[PBEsol+DMFT] Al₃Ti₂W in R3̄m: largest lasting magnetic moment of any d shell in the paramagnetic regime = 0.205 Bohr magnetons, maximum instantaneous local moment of a d shell = 1.610 Bohr magnetons, quasiparticle mass enhancement = 1.181
[PBEsol+DMFT] H₆Mg₂Ru in Fm3̄m: largest lasting magnetic moment of any d shell in the paramagnetic regime = 0.021 Bohr magnetons, maximum instantaneous local moment of a d shell = 1.200 Bohr magnetons
[PBEsol+DMFT] GaNi₂SbZr₂ in I4̄2d: largest lasting magnetic moment of any d shell in the paramagnetic regime = 0.000 Bohr magnetons, maximum instantaneous local moment of a d shell = 1.007 Bohr magnetons
[PBEsol+DMFT] AlB₄Mo in P6/mmm: largest lasting magnetic moment of any d shell in the paramagnetic regime = 0.144 Bohr magnetons, maximum instantaneous local moment of a d shell = 1.718 Bohr magnetons, quasiparticle mass enhancement = 1.087
[PBEsol+DMFT] Ta4Cr3 in P6/mmm: largest lasting magnetic moment of any d shell in the paramagnetic regime = 0.215 Bohr magnetons, maximum instantaneous local moment of a d shell = 1.987 Bohr magnetons, quasiparticle mass enhancement = 1.148
[PBEsol+DMFT] Cs₂F₅Mn in P4/mmm: largest lasting magnetic moment of any d shell in the paramagnetic regime = 3.918 Bohr magnetons, maximum instantaneous local moment of a d shell = 3.967 Bohr magnetons
[PBEsol+DMFT] Al₃GaTi₂ in Cmmm: largest lasting magnetic moment of any d shell in the paramagnetic regime = 0.141 Bohr magnetons, maximum instantaneous local moment of a d shell = 1.645 Bohr magnetons, quasiparticle mass enhancement = 1.155
[PBEsol+DMFT] Fe₂MnPt in I4/mmm, in the unit cell of MnFe₂Ni: largest lasting magnetic moment of any d shell in the paramagnetic regime = 1.138 Bohr magnetons, maximum instantaneous local moment of a d shell = 2.321 Bohr magnetons, quasiparticle mass enhancement = 2.093
[PBEsol+DMFT] Si₃Ti₂V in Amm2: largest lasting magnetic moment of any d shell in the paramagnetic regime = 0.418 Bohr magnetons, maximum instantaneous local moment of a d shell = 1.915 Bohr magnetons, quasiparticle mass enhancement = 1.268
[PBEsol+DMFT] Al₂SiTi₃Zr₃ in P6̄2m: largest lasting magnetic moment of any d shell in the paramagnetic regime = 0.225 Bohr magnetons, maximum instantaneous local moment of a d shell = 1.644 Bohr magnetons, quasiparticle mass enhancement = 1.136
[PBEsol+DMFT] AlCo₃YZr in R3m: largest lasting magnetic moment of any d shell in the paramagnetic regime = 0.178 Bohr magnetons, maximum instantaneous local moment of a d shell = 1.445 Bohr magnetons, quasiparticle mass enhancement = 1.308
[PBEsol+DMFT] N₄Ta₂TiZr in Cmmm: largest lasting magnetic moment of any d shell in the paramagnetic regime = 0.093 Bohr magnetons, maximum instantaneous local moment of a d shell = 1.421 Bohr magnetons, quasiparticle mass enhancement = 1.055
[PBEsol+DMFT] Cu₃Ni in Pmmm: largest lasting magnetic moment of any d shell in the paramagnetic regime = 0.178 Bohr magnetons, maximum instantaneous local moment of a d shell = 0.975 Bohr magnetons, quasiparticle mass enhancement = 1.427
[PBEsol+DMFT] L12 TiPt3 in Pm-3m, +2% uniaxial strain along [111], other dimensions held: largest lasting magnetic moment of any d shell in the paramagnetic regime = 0.107 Bohr magnetons, maximum instantaneous local moment of a d shell = 1.553 Bohr magnetons, quasiparticle mass enhancement = 1.081
[PBEsol+DMFT] AlRu₂SiY in I4mm: largest lasting magnetic moment of any d shell in the paramagnetic regime = 0.048 Bohr magnetons, maximum instantaneous local moment of a d shell = 1.410 Bohr magnetons, quasiparticle mass enhancement = 1.083
[PBEsol+DMFT] Ca₃O₈V₂Zn in R3̄m: largest lasting magnetic moment of any d shell in the paramagnetic regime = 0.962 Bohr magnetons, maximum instantaneous local moment of a d shell = 1.528 Bohr magnetons